Computed values

We ran a collision-limit estimate on ωB97M-V//PBE0-D3(BJ) with Lindemann falloff on the gas-phase reaction PtF5 → PtF4 + F (remark: not checked against measurements; unsure, as CCSD(T) disagrees; spin-orbit coupling is treated only roughly) and found that its log10 of an upper bound on the rate constant in s⁻¹ (300 °C, in 100 Pa of N2) is 2.4.
When a Ga atom (bonded to 4 O; 3.73 Å from the defect) at interstitial H (charge -1; as a hydroxyl; nearest metals Ga at 2.4 Å, Zn at 2.5 Å, Zn at 2.5 Å, Ga at 2.8 Å and In at 3.0 Å) in a-InGaZnO (In:Ga:Zn = 1:4:1) is calculated with r2SCAN (remark: not checked against measurements; a learned potential made the glass; it may ionize in a larger cell; metals trap two of the electrons, and in HSE06 such forms are almost never as stable as charge +1; without the cell's charged background, about 0.2 eV higher per unit of positive charge; with the core hole its sign may differ), the initial-state Ga 1s binding-energy shift (relative to its element's mean in the defect-free film) is -0.04 eV and the initial-state Ga 1s binding-energy shift (relative to the same atom without the defect) is -0.05 eV.